First-principles data

1. LiGaSiO₄ (space group No. 33): DFT-r2SCAN closest Si–O contact distance 1.63 Å, closest Ga–O contact distance 1.83 Å, closest Li–O contact distance 1.98 Å
2. ZrNbCu intermetallic (space group No. 129): DFT-r2SCAN elastic stiffness constant C11 197 GPa, elastic stiffness constant C12 96.4 GPa, elastic stiffness constant C13 106 GPa, elastic stiffness constant C33 216 GPa, elastic stiffness constant C44 44.2 GPa, elastic stiffness constant C66 52.5 GPa
3. titanium silicide Ti₅Si₄ (space group No. 62): DFT-r2SCAN orbital-resolved DOS at EF for Ti 3d (eV⁻¹ per Ti atom) 0.81, orbital-resolved DOS at EF for Si 3p (eV⁻¹ per Si atom) 0.083
4. Y5AlSe4 (space group I4/m): DFT-r2SCAN cell volume per atom 24.8 Å³ per atom